HgZn$_{5}$S$_{3}$Se$_{3}$ [Pmm2], neutral Hg-on-S antisite (HgS) (site 3 of 3), 24-atom cell, from the pure elements; PBEsol; formation energy: 2.58 eV
Hg2SSe [P3m1], neutral S-on-Se antisite, 36-atom cell, from the pure elements; r²SCAN; formation energy: 0.07 eV